{"compound": "orthorhombic K₄Zn₂SnGe", "space_group": "Amm2, No. 38", "method": "r2SCAN", "calculated direct gap E_g,dir with spin-orbit coupling included [eV]": 0.75}
{"compound": "triclinic K₂SnSi₆O₁₅", "space_group": "P1̄, No. 2", "method": "r2SCAN", "calculated direct gap E_g,dir with spin-orbit coupling included [eV]": 5.47}
{"compound": "trigonal SrSn(AsO₄)₂", "space_group": "P3̄, No. 147", "method": "r2SCAN", "calculated direct gap E_g,dir with spin-orbit coupling included [eV]": 3.63}
{"compound": "rhombohedral K₃Au₃Sb₂", "space_group": "R3̄m, No. 166", "method": "r2SCAN+rVV10", "calculated direct gap E_g,dir with spin-orbit coupling included [eV]": 0.81}
{"compound": "monoclinic BaBiAlO₄", "space_group": "P2₁/m, No. 11", "method": "r2SCAN", "calculated direct gap E_g,dir with spin-orbit coupling included [eV]": 3.24}
{"compound": "monoclinic Na₂TlIn₃I₆", "space_group": "C2/m, No. 12", "method": "r2SCAN+rVV10", "calculated direct gap E_g,dir with spin-orbit coupling included [eV]": 1.96}
{"compound": "trigonal PbHfCl₆", "space_group": "P3̄1c, No. 163", "method": "r2SCAN+rVV10", "calculated direct gap E_g,dir with spin-orbit coupling included [eV]": 3.89}
{"compound": "CsBiCdI6", "space_group": "P312", "method": "r2SCAN+rVV10", "calculated direct gap E_g,dir with spin-orbit coupling included [eV]": 2.09}
{"compound": "monoclinic NaIBr₄", "space_group": "C2/c, No. 15", "method": "r2SCAN+rVV10", "calculated direct gap E_g,dir with spin-orbit coupling included [eV]": 1.90}
{"compound": "monoclinic Ti₂NiPtGe₂", "space_group": "Pm, No. 6", "method": "r2SCAN", "calculated direct gap E_g,dir with spin-orbit coupling included [eV]": 0.66}
{"compound": "rhombohedral Y₃Ag₃TeS₈", "space_group": "R3̄m, No. 166", "method": "r2SCAN", "calculated direct gap E_g,dir with spin-orbit coupling included [eV]": 1.60}
{"compound": "K3Ag3HgBr8", "space_group": "R-3m", "method": "r2SCAN+rVV10", "calculated direct gap E_g,dir with spin-orbit coupling included [eV]": 1.83}
{"compound": "tetragonal ordered Mg₀.₅Hg₀.₅Se", "space_group": "I4̄2d, No. 122", "method": "r2SCAN+rVV10", "calculated direct gap E_g,dir with spin-orbit coupling included [eV]": 1.12}
{"compound": "YIrF6", "space_group": "R-3", "method": "r2SCAN", "calculated direct gap E_g,dir with spin-orbit coupling included [eV]": 2.62}
{"compound": "RbTlZrBr6", "space_group": "P-31c", "method": "r2SCAN+rVV10", "calculated direct gap E_g,dir with spin-orbit coupling included [eV]": 3.00}
{"compound": "orthorhombic SrYCuTe₃", "space_group": "Cmcm, No. 63", "method": "r2SCAN+rVV10", "calculated direct gap E_g,dir with spin-orbit coupling included [eV]": 0.94}